DFT results

## Cu$_3$Al$_2$ (space group R$\bar{3}$m, rhombohedral), (10$\bar{1}$1) surface plane, 9.3 Å slab
r2SCAN meta-GGA results
WF: 4.37 eV

## SnSi7Ge8 (space group P3m1), neutral O interstitial, 32-atom cell, from the pure elements
r2SCAN meta-GGA results
ΔE$_f$: -2.28 eV

## MnCoPd$_6$ (space group P4/mmm, tetragonal), neutral vacancy on the cobalt sublattice (V$_{\mathrm{Co}}$), calculated in a cell of 32 atoms
HSE12s results
maximum local spin moment: 4.571 μ_B

## BaPdGe (space group P2$_1$3, cubic)
r2SCAN meta-GGA results
E$_f$: -0.83 eV per atom

## Ac4CoCl5 (space group C2/m), neutral Ac vacancy (6-fold site), 30-atom cell, from the pure elements
r2SCAN meta-GGA results
ΔE$_f$: 3.10 eV

## BaRhAl$_6$ (space group P4/mmm, tetragonal), neutral antisite rhodium on the aluminum sublattice (Rh$_{\mathrm{Al}}$) (next to 5 Al), calculated in a cell of 32 atoms
GGA-PBEsol results
density of electronic states g(E) within roughly 0.4 eV on either side of the Fermi level: 0.452 states/eV per atom

## ScGaO$_3$ (space group C2/c, monoclinic), (001) surface plane, 10.6 Å slab
HISS results
VBM depth below vacuum: 7.95 eV

## Fe$_8$N (space group I4/mmm, tetragonal), (101) surface plane, 12.4 Å slab
MACE-MPA-0 (machine-learned potential) results
surface energy σ: 2.43 J m⁻²

## Sc$_4$ZrPd$_5$ (space group P4/mmm, tetragonal), (101) surface plane, 9.5 Å slab
GGA-PBEsol results
surface energy σ: 1.77 J m⁻²

## Cs4IrO4 (space group C2/m), (010) surface, 13.3 Å film
r2SCAN meta-GGA results
net magnetic moment μ: 0.33 μ_B/atom

## BaRuSbO$_6$ (space group P312, trigonal), neutral copper interstitial defect (Cu$_{\mathrm{i}}$), calculated in a cell of 27 atoms
GGA-PBEsol results
density of electronic states g(E) within roughly 0.4 eV on either side of the Fermi level: 0.286 states/eV per atom
spin polarization near E$_F$: -11.71 %
net magnetic moment of the simulation cell (spin only): 8.001 μ_B
maximum local spin moment: 1.595 μ_B

## Li$_2$AgMnCl$_6$ (space group P1, triclinic), selenium replacing chlorine (Se$_{\mathrm{Cl}}$) (site 5 of 6), dopant: Se, 5.56%
PBEsol+DMFT results
max. long-lived d moment (PM state): 4.630 μ_B
maximum instantaneous local moment of a d shell: 4.672 μ_B

## LiZnPO4 (space group I-4), (100) surface, 7.1 Å film
optB88-vdW results
VBM depth below vacuum: 7.60 eV

## Sc$_3$NbO (space group Pm$\bar{3}$m, cubic), neutral antisite niobium on the scandium sublattice (Nb$_{\mathrm{Sc}}$), calculated in a cell of 40 atoms
r2SCAN meta-GGA results
density of electronic states g(E) within roughly 0.4 eV on either side of the Fermi level: 0.973 states/eV per atom

## intermetallic Co6AgIrAl8 (space group Pm-3m, cubic)
GGA-PBEsol results
calculated density: 7.415 g/cc
average nearest-neighbor distance: 2.496 Å
unit-cell parameter a: 5.796 Å
average distance from Ag to its 8 nearest neighbors: 2.537 Å
average distance from Ir to its 8 nearest neighbors: 2.483 Å

## Hf$_2$TiNbN$_4$ (space group I$\bar{4}$m2, tetragonal), neutral vacancy on the hafnium sublattice (V$_{\mathrm{Hf}}$) (site 2 of 2), calculated in a cell of 32 atoms
r2SCAN+SOC results
density of electronic states g(E) within roughly 0.4 eV on either side of the Fermi level: 0.344 states/eV per atom

## Ba$_3$Hf$_2$VO$_9$ (space group P$\bar{3}$m1, trigonal), neutral interstitial hafnium (Hf$_{\mathrm{i}}$), vs. pure elements, 30 atoms/cell
DFT-LDA results
remark: doubtful: it includes the strain energy of another functional's geometry
ΔE$_f$: 4.37 eV

## Sn$_2$TeSe (space group P4/mmm, tetragonal)
mBEEF results
calculated E$_{gap}$: 0.00 eV

## Cu$_3$SbS$_4$ (space group Pmn2$_1$, orthorhombic), mercury replacing copper (Hg$_{\mathrm{Cu}}$) (site 1 of 2), 1/12 substitution
BEEF-vdW results
remark: doubtful: it includes the strain energy of another functional's geometry
energy of substitution: 0.75 eV

## Hf$_4$TiC$_2$N$_3$ (space group Immm, orthorhombic)
AM05 results
density of electronic states g(E) within roughly 0.4 eV on either side of the Fermi level: 0.312 states/eV per atom

## ZrTiCu, slab model of the (110) surface, ~9 Å thick
PBEsol+DMFT results
max. long-lived d moment (PM state): 0.523 μ_B
maximum instantaneous local moment of a d shell: 1.750 μ_B
mass enhancement m*/m: 1.189

## TlP5 (space group Pmc21), Se substituting for P (site 4 of 8), 1 in 20
PET-OMat-S (machine-learned potential) results
energy of substitution: -0.19 eV

## AgAuAl2O4 (space group P-6m2), (11-20) surface, 7.2 Å film
HSE12s results
EA: 3.24 eV

## FeBi2HfO6 (space group P21/c)
GGA-PBEsol results
maximum local spin moment: 3.429 μ_B